{"formula": "Au4Ag", "sg": "R-3m", "case": "(10-11) surface, 7.4 Å film", "xc": "DFT-PBEsol", "work function [eV]": 5.07}
{"formula": "Ga5InN6", "sg": "P3m1", "case": "Hg_Ga center (site 1 of 5), 1 in 15", "xc": "DFT-PBEsol", "substitution energy [eV]": 4.50}
{"formula": "ordered Cd0.5Hg0.5S0.5Se0.5(11-20) surface", "sg": "R3m", "case": "4.2 Å film", "xc": "PET-OMat-S (machine-learned potential)", "surface energy [J/m²]": 0.16}
{"formula": "Ni5Pd3Ag2Cu2In4", "sg": "Cm", "xc": "DFT-PBEsol", "density of states within about 0.4 eV of the Fermi level [states/eV per atom]": 0.547, "energy of mixing from Ni4AgCuIn2 and Pd4AgCuIn2 in the Pm structure [meV/atom]": 12.48}